{"formula": "Tl2SrCl4", "sg": "I4/mmm", "xc": "DFT (r2SCAN)", "energy of formation [eV/atom]": -1.9}
{"formula": "CdTi3B4", "sg": "P-6m2", "xc": "DFT (r2SCAN)", "computed band gap [eV]": 0.0}
{"formula": "YIr3C", "sg": "Pm-3m", "case": "wavelength: 633, thickness: 10", "xc": "PBEsol, from the optical spectrum", "plasma energy of the free electrons [eV]": 2.14}
{"formula": "Li3CuS2", "sg": "P-4m2", "case": "temperature: 300, doping: 19", "xc": "DFT (r2SCAN)", "complexity factor with 10¹⁹ holes per cm³ at 300 K": 2.4, "peak power factor with holes at 300 K for 10 fs [μW/(cm K²)]": 14.2, "peak power factor with holes at 300 K for 10 fs along the best axis [μW/(cm K²)]": 16.7, "ratio of the best axis's peak power factor with holes at 300 K to the worst axis's at that doping": 1.8}